Simulation summary

r2SCAN gives GaAlAs2 (P-4m2) with S on 3.12% of the As sites (6.8×10²⁰ cm⁻³) (ordered alloy, periodic array of neutral dopants, at the undoped r2SCAN lattice, no spin-orbit coupling) (remark: the same calculation in HSE06 missed its lab check) a calculated change in the band gap (undoped host with as many electrons in jellium) of -0.003 eV. LAK on r2SCAN geometries gives bulk AlP (F-43m) in which 1.56% of the aluminum sites are occupied by magnesium (impurity density 3.8×10²⁰ cm⁻³) (periodic charge-neutral doping, pristine r2SCAN lattice constants, SOC not included) (remark: the same calculation in HSE06 missed its lab check) a calculated change in the band gap (undoped host with as many holes in jellium) of 0.013 eV, an optical effective mass (undoped host with as many holes in jellium) of 0.661 m_e and a unscreened plasma energy (undoped host with as many holes in jellium) of 0.890 eV. LAK on r2SCAN geometries gives MgZnO₂:Al (Pmc2₁, No. 26) with Al substituting for 3.12% of the Mg (6.6×10²⁰ cm⁻³) (ordered alloy, periodically repeated neutral dopants, lattice constants fixed at the undoped r2SCAN values, no SOC) (remark: the same calculation in HSE06 missed its lab check) a calculated change in the band gap (undoped host with as many electrons in jellium) of -0.004 eV, a rise of the absorption edge (undoped host with as many electrons in jellium) of 0.742 eV, an optical effective mass (undoped host with as many electrons in jellium) of 0.440 m_e and a unscreened plasma energy (undoped host with as many electrons in jellium) of 1.44 eV. r2SCAN gives bulk GaP (F-43m) in which 3.12% of the phosphorus sites are occupied by germanium (impurity density 7.7×10²⁰ cm⁻³) (periodic charge-neutral doping, pristine r2SCAN lattice constants, SOC not included) (remark: the same calculation in HSE06 missed its lab check) a calculated change in the band gap (undoped host with as many holes in jellium) of 0.024 eV, an optical effective mass (undoped host with as many holes in jellium) of 0.458 m_e and a unscreened plasma energy (undoped host with as many holes in jellium) of 1.52 eV. TASK on r2SCAN geometries predicts that bulk ZnSe (F-43m) in which 3.12% of the zinc sites are occupied by aluminum (impurity density 6.9×10²⁰ cm⁻³) (periodic charge-neutral doping, pristine r2SCAN lattice constants, SOC not included) (remark: the same calculation in HSE06 missed its lab check) has a calculated change in the band gap (undoped host with as many electrons in jellium) of -0.043 eV. r2SCAN predicts that cubic BN (F-43m) with O on 6.25% of the N sites (5.3×10²¹ cm⁻³) (periodic array of neutral dopants, at the undoped r2SCAN lattice, no spin-orbit coupling) (remark: the same calculation in HSE06 missed its lab check) has a calculated change in the band gap (undoped host with as many electrons in jellium) of -0.047 eV, an optical effective mass (undoped host with as many electrons in jellium) of 0.478 m_e and a unscreened plasma energy (undoped host with as many electrons in jellium) of 3.91 eV. r2SCAN gives bulk BAs (F-43m) in which 1.56% of the boron sites are occupied by magnesium (impurity density 5.7×10²⁰ cm⁻³) (periodic charge-neutral doping, pristine r2SCAN lattice constants, SOC not included) (remark: the same calculation in HSE06 missed its lab check) a calculated change in the band gap (undoped host with as many holes in jellium) of 0.009 eV, an optical effective mass (undoped host with as many holes in jellium) of 0.327 m_e and a unscreened plasma energy (undoped host with as many holes in jellium) of 1.55 eV. TASK on r2SCAN geometries predicts that Si₃Ge (P-4m2) doped with tellurium to 3.8×10²⁰ cm⁻³ (1.04% of the silicon sites) (chemically ordered alloy, supercell of neutral dopants, mm2 dopant site with 2 Si and 2 Ge nearest neighbors, lattice constants from undoped r2SCAN, SOC not included) (remark: the same calculation in HSE06 missed its lab check; another form is close in energy, and other methods may prefer it) has a calculated change in the band gap (undoped host with as many electrons in jellium) of -0.024 eV. LAK on r2SCAN geometries predicts that BP (F-43m) with Se on 1.56% of the P sites (6.7×10²⁰ cm⁻³) (periodic array of neutral dopants, at the undoped r2SCAN lattice, no spin-orbit coupling) (remark: the same calculation in HSE06 missed its lab check) has a calculated change in the band gap (undoped host with as many electrons in jellium) of -0.005 eV, an optical effective mass (undoped host with as many electrons in jellium) of 0.378 m_e and a unscreened plasma energy (undoped host with as many electrons in jellium) of 1.56 eV. TASK on r2SCAN geometries predicts that MgZnO₂ (Pmc21) with 3.12% of the O sites occupied by Cl (1.3×10²¹ cm⁻³) (ordered alloy, periodic array of neutral dopants, site beside 2 Mg and 2 Zn, at the undoped r2SCAN lattice, site symmetry m, no spin-orbit coupling) (remark: the same calculation in HSE06 missed its lab check; another form is close in energy, and other methods may prefer it) has a calculated change in the band gap (undoped host with as many electrons in jellium) of -0.095 eV, a rise of the absorption edge (undoped host with as many electrons in jellium) of 0.948 eV, an optical effective mass (undoped host with as many electrons in jellium) of 0.512 m_e and a unscreened plasma energy (undoped host with as many electrons in jellium) of 1.89 eV. LAK on r2SCAN geometries predicts that bulk AlAs (F-43m) in which Zn substitutes for 6.25% of the Al (N_Zn = 1.4×10²¹ cm⁻³) (periodic charge-neutral doping, pristine r2SCAN lattice constants, SOC not included) (remark: the same calculation in HSE06 missed its lab check) has a calculated change in the band gap (undoped host with as many holes in jellium) of 0.042 eV, an optical effective mass (undoped host with as many holes in jellium) of 0.598 m_e and a unscreened plasma energy (undoped host with as many holes in jellium) of 1.77 eV. TASK on r2SCAN geometries gives BP (F-43m) with Ge on 1.56% of the B sites (6.7×10²⁰ cm⁻³) (periodic array of neutral dopants, at the undoped r2SCAN lattice, no spin-orbit coupling) (remark: the same calculation in HSE06 missed its lab check) a calculated change in the band gap (undoped host with as many electrons in jellium) of -0.010 eV, an optical effective mass (undoped host with as many electrons in jellium) of 0.352 m_e and a unscreened plasma energy (undoped host with as many electrons in jellium) of 1.62 eV.